| formula | space group | case | method | remark | surface energy [J/m2] |
|---|---|---|---|---|---|
| LaCuIn3 | I4mm | (100) surface, 6.8 Å film | GAM | doubtful: it includes the strain energy of another functional's geometry | 0.72 |
| YAg2Al(110) slab | Fm-3m, #225 | 9.5 Å slab | HISS | doubtful: it includes the strain energy of another functional's geometry | 1.19 |
| Ru2RhCo3(11-20) slab | P3m1, #156 | 3.9 Å slab | MACE-MPA-0 (machine-learned potential) | - | 2.59 |
| TaPd(110) slab | P4/mmm, #123 | 9.8 Å slab | r2SCAN+SOC | - | 2.51 |
| La2Pd6Sn(10-11) slab | P-3m1, #164 | 11.6 Å slab | PET-OMAD-S (machine-learned potential) | - | 1.20 |
| BaCa2P2(10-11) slab | P-3m1, #164 | 7.2 Å slab | vdW-DF2 | doubtful: it includes the strain energy of another functional's geometry | 0.50 |
| Ti3MoCo2 | P4/mmm | (101) surface, 5.7 Å film | r2SCAN+rVV10 | - | 3.01 |
| Ag2PbBr4(110) slab | C2/m, #12 | 12.7 Å slab | SG4 | doubtful: it includes the strain energy of another functional's geometry | 0.11 |
| NiAgCu2(100) slab | I4/mmm, #139 | 9.3 Å slab | PET-OMat-S (machine-learned potential) | - | 1.45 |
| TiZnGa(11-20) slab | P-6m2, #187 | 16.7 Å slab | r2SCAN | - | 1.54 |
| Y3CTe | Cmcm | (110) surface, 14.6 Å film | PET-MAD-S 1.6 (machine-learned potential) | - | 1.19 |
| BaCaZnBi2(100) slab | Cmc21, #36 | 9.5 Å slab | vdW-DF3-opt1 | doubtful: it includes the strain energy of another functional's geometry | 0.70 |